Computed values

When BiPbAsO5 in P-1 is calculated with MACE-MPA-0 (machine-learned potential), the enthalpy of formation is -1.5 eV atom⁻¹.

We ran r2SCAN+rVV10+SOC on a sheet of Sb6Se4Te5 in C2/m (1 layer) (remark: doubtful: it includes the strain energy of another functional's geometry) and found that its enthalpy of formation is -0.1 eV atom⁻¹.

We ran r2SCAN+D3(BJ) on a sheet of HfPtSe2Te2 in Cm (1 layer) and found that its enthalpy of formation is -0.7 eV atom⁻¹.

When BiIn2Ti5 in I4/mmm is calculated with DFT (PBEsol), the enthalpy of formation is -0.2 eV atom⁻¹.

When MoNb2TaAs4 in P1 is calculated with r2SCAN meta-GGA, the enthalpy of formation is -0.6 eV atom⁻¹.

When InAlGa2TeSeS2 in Cm is calculated with PET-OMat-S+D3(BJ) (machine-learned potential), the enthalpy of formation is -0.6 eV atom⁻¹.

When Al2VTi in I4/mmm is calculated with HSE06 hybrid DFT (remark: doubtful: it includes the strain energy of another functional's geometry), the enthalpy of formation is -0.4 eV atom⁻¹.

We ran DFT (PBEsol) on Fr3IrF6 in Fm-3m and found that its enthalpy of formation is -2.2 eV atom⁻¹.

When Al5RuCuCo2Pt in Cm is calculated with PET-OMat-S (machine-learned potential), the enthalpy of formation is -0.5 eV atom⁻¹.

When In5P3Sb2 in C2 is calculated with DFT-LDA (remark: doubtful: it includes the strain energy of another functional's geometry), the enthalpy of formation is -0.1 eV atom⁻¹.

When InMnTi2 in P4/mmm is calculated with r2SCAN meta-GGA, the enthalpy of formation is -0.2 eV atom⁻¹.

When Sr3CaFePtO8 in Amm2 is calculated with r2SCAN meta-GGA, the enthalpy of formation is -2.3 eV atom⁻¹.